rhombohedral P3Sn4 (No. 166) (after r2SCAN structural relaxation) was studied in r2SCAN + Boltzmann transport with a constant mean free path (remark: not checked against measurements), where its transverse orbital magnetoresistance Δρ/ρ (averaged over three axes, with field times mean free path at 100 T nm) equals 4.5 %, its transverse orbital magnetoresistance Δρ/ρ (averaged over three axes, with field times mean free path at 1000 T nm) equals 87 %, its longitudinal orbital magnetoresistance Δρ/ρ (averaged over three axes, with field times mean free path at 100 T nm) equals 2.2 % and its longitudinal orbital magnetoresistance Δρ/ρ (averaged over three axes, with field times mean free path at 1000 T nm) equals 42 %.

Within transition-state theory with Eckart tunneling on PW6B95-D3(BJ)//ωB97X-D3(BJ), the gas-phase reaction Si(CH3)3(OCH3) + C6H5OH → Si(CH3)3(OC6H5) + CH3OH (second reactant: a molecular model of a phenolic hydroxyl; surface modeled: an oxidised carbon mask, or a resist) (remark: not checked against measurements) is found to have a log10 of the rate constant in cm³ molecule⁻¹ s⁻¹ (100 °C, high-pressure limit) of -32.6, a log10 of the rate constant in cm³ molecule⁻¹ s⁻¹ (200 °C, high-pressure limit) of -29.2, a log10 of the rate constant in cm³ molecule⁻¹ s⁻¹ (300 °C, high-pressure limit) of -26.9 and a log10 of the rate constant in cm³ molecule⁻¹ s⁻¹ (400 °C, high-pressure limit) of -25.3.

N-doped Pca2₁ Hf0.5Zr0.5O2 with N substituting on 3.12% of the anion sublattice and compensating O vacancies on 1.56% of O sites (zero stress, one Hf16Zr16O61N2 special quasirandom structure (SQS)) was studied in HSE06 (remark: not checked against measurements), where its lattice constant a equals 5.251 Å, its lattice constant b equals 5.048 Å and its lattice constant c equals 5.089 Å.

Bis(ethylcyclopentadienyl)ruthenium adsorbed on a full inhibitor layer of aniline (bound by aniline → C6H6N* + ½ H2; 5.4 per nm²) on pristine Cu(111) (1.48 nm² periodic slab model) was studied in transition-state theory on optB88-vdW//r2SCAN+rVV10 (remark: not checked against measurements; with estimated vibrations), where its log10 of the rate constant of molecular desorption in s⁻¹ (150 °C) equals 12.1.

the gas-phase dissociation ZnMe2(NCMe)⁺ → ZnMe(NCMe) + CH3⁺ (NCMe: acetonitrile) was studied in ωB97M-V//ωB97X-D3(BJ) (remark: not checked against measurements), where its dissociation energy at 0 K equals 5.35 eV.

Within harmonic transition-state theory on RPBE//rev-vdW-DF2, TiI* dissociation to Ti* + I* at the N/Ti-terminated TiN(100) surface is found to have a log10 of the forward rate constant in s⁻¹ (200 °C) of 1.2, a log10 of the forward rate constant in s⁻¹ (300 °C) of 3.0, a log10 of the forward rate constant in s⁻¹ (400 °C) of 4.3 and a log10 of the backward rate constant in s⁻¹ (300 °C, per site at unit coverages) of 12.3.

Within transition-state theory on r2SCAN+rVV10, bis(cyclopentadienyl)dihydridomolybdenum adsorbed on a full inhibitor layer of aniline (bound by aniline → C6H6N* + ½ H2; 2.0 per nm²), less one molecule per cell, on pristine W(110) (1.48 nm² periodic slab model) (remark: not checked against measurements; with estimated vibrations) is found to have a Arrhenius activation energy of molecular desorption (250 °C) of 4.86 eV, a log10 of the prefactor of molecular desorption in s⁻¹ (250 °C) of 17.9, a log10 of the rate constant of molecular desorption in s⁻¹ (150 °C) of -40.0, a log10 of the rate constant of molecular desorption in s⁻¹ (250 °C) of -28.9 and a log10 of the rate constant of molecular desorption in s⁻¹ (350 °C) of -21.4.

Within HSE06 on r2SCAN geometries, an O atom (bonded to 1 In and 2 Ga; to 2 In and 2 Ga without the defect; 1.44 Å from the defect) at interstitial H (charge +1; as a hydroxyl; nearest metals Ga at 2.5 Å, Ga at 2.5 Å, In at 2.6 Å, Ga at 2.7 Å and In at 3.1 Å) in amorphous phase of In-Ga-Zn-O with 2:2:1 cation stoichiometry (remark: such values missed their lab check; a learned potential made the glass) is found to have a quadrupole coupling C_Q of ¹⁷O of 2.26 MHz.